Computed values

Au2 Ca1 (space group Imma) by r2SCAN + Boltzmann transport (remark: this method missed its lab check) -> phonon-limited electron mean free path at 295 K along the a axis, calculated as ρλ divided by the phonon-limited resistivity 13.0 nm, λ_b at 295 K, electron mean free path from (ρλ)_b/ρ_ph,b 12.3 nm, phonon-limited electron mean free path at 295 K along the c axis, calculated as ρλ divided by the phonon-limited resistivity 12.3 nm, a-axis electron mean free path at 295 K (current-weighted average) 13.8 nm, current-weighted electron MFP along b at 295 K 13.1 nm, λ_e along c (current-weighted, T = 295 K) 12.7 nm